Computed values

With DFT (LDA), we obtain for B1 strontium sulfide a hole eff. mass (directional harmonic avg.) of 0.503 mₑ.

With DFT (LDA), we obtain for a two-dimensional structure of molybdenum diselenide (MoSe₂) (biaxial in-plane strain ε = +1.5%) (remark: doubtful) a hole eff. mass (directional harmonic avg.) of 0.581 mₑ.

With DFT-r2SCAN, we obtain for InGa3Al4N8 (space group Cm) a hole eff. mass (directional harmonic avg.) of 0.848 mₑ.

With DFT (LDA), we obtain for SnGe2N4 (space group Imma) a hole eff. mass (directional harmonic avg.) of 0.743 mₑ.

Calculations on BaSrTi2O6 (space group Fm-3m) (+0.5% uniaxial strain along [110]) with DFT-PBE (remark: doubtful) yield a hole eff. mass (directional harmonic avg.) of 1.186 mₑ.

With DFT-PBE, we obtain for KLiNb₂O₆ (space group No. 160) ((0001) biaxial strain, ε∥ = +1.6%, ε⊥ = 0) (remark: doubtful) a hole eff. mass (directional harmonic avg.) of 2.418 mₑ.

With DFT (LDA), we obtain for MgHfO3 (space group Cm) (on the lattice of CdHfO3) (remark: doubtful) a hole eff. mass (directional harmonic avg.) of 1.317 mₑ.

Calculations on GeSi₆C₇ (space group No. 160) (at the lattice parameters of SnSi₆C₇) with DFT-PBE yield a hole eff. mass (directional harmonic avg.) of 0.583 mₑ.

With DFT (LDA), we obtain for a two-dimensional structure of ordered InSe₀.₇₅S₀.₂₅ a hole eff. mass (directional harmonic avg.) of 4.187 mₑ.

With mBJ, we obtain for sodium germanate (Na₂GeO₃) (space group No. 36) (remark: doubtful) a hole eff. mass (directional harmonic avg.) of 5.573 mₑ.

Calculations on HfSiC₂ (space group No. 156) with PBE+SOC yield a hole eff. mass (directional harmonic avg.) of 0.835 mₑ.

Calculations on CdInAlO₄ (space group No. 160) with DFT-PBEsol yield a hole eff. mass (directional harmonic avg.) of 2.540 mₑ.

With PW91, we obtain for ordered AlP₀.₆As₀.₄ (space group No. 119) a hole eff. mass (directional harmonic avg.) of 0.325 mₑ.

With optB88-vdW, we obtain for ordered CdSe₀.₂Te₀.₈ (space group No. 160) ((0001)-plane biaxial strain: -1.2%) a hole eff. mass (directional harmonic avg.) of 0.128 mₑ.

With rVV10, we obtain for GeSiN₂O (space group No. 9) (remark: doubtful) a hole eff. mass (directional harmonic avg.) of 2.389 mₑ.

With DFT-PBE, we obtain for CuAu-ordered AlInAs2 (space group P-4m2) (+1.6% uniaxial strain along [110]) a hole eff. mass (directional harmonic avg.) of 0.113 mₑ, an energy relative to the unstrained structure of 1.276 meV atom⁻¹ and a uniaxial stress σ (positive in tension) of 0.975 GPa.